Simulation summary

Q: What does rev-vdW-DF2 give for CO-precovered Rh(111) (9.9 CO per nm²) with adsorbed CH3OH (1.01 nm² cell)?
A: The smallest bond length between O of the adsorbate and Rh of the surface is 2.22 Å, the maximum C–H bond distance in the adsorbate is 1.10 Å, the C–O bond length in the adsorbate is 1.45 Å and the O–H bond length in the adsorbate is 0.98 Å.